When Tl2SrGeO4 [Pmn2_1, orthorhombic] is calculated with r2SCAN+rVV10, the first-neighbor distance r(Ge–O) is 1.75 Å, the first-neighbor distance r(Sr–O) is 2.38 Å and the first-neighbor distance r(Tl–O) is 2.39 Å.
We ran r2SCAN+U on 6H-BaFeO3 and found that its first-neighbor distance r(Fe–O) is 1.91 Å and its first-neighbor distance r(Ba–O) is 2.84 Å.